Calculated properties

At the HSE06 on r²SCAN geometries level, an In atom (neighbours O at 2.05, 2.06, 2.16 and 2.25 Å; nearest metal In at 3.15 Å; 2.19 Å from the defect) at an O vacancy (charge +1; the missing O was bonded to 2 In and 1 Zn; nearest metals In at 1.9 Å, In at 2.2 Å, Zn at 2.5 Å, Ga at 3.4 Å and Ga at 3.6 Å) in amorphous InGaZnO4 (remark: not checked against measurements; a learned potential made the glass; this method's Ga and In couplings were 30 to 70% too small in two measured radicals; the isotropic part lacks core polarization; this form is never the stable one in HSE06) shows an isotropic hyperfine constant A_iso of ¹¹⁵In of 1018 MHz, a ¹¹⁵In A-tensor principal value (smallest by absolute value) of 974 MHz, a principal ¹¹⁵In hyperfine coupling constant of intermediate magnitude of 977 MHz and a ¹¹⁵In hyperfine coupling tensor principal component (largest in magnitude) of 1103 MHz.